Computed values

Formula	Theory	Remark	E_m of the substitutional Si–Ir vacancy pair [eV]
Si lattice diffusion in face-centred cubic Ir	r²SCAN	this method missed its lab check	1.70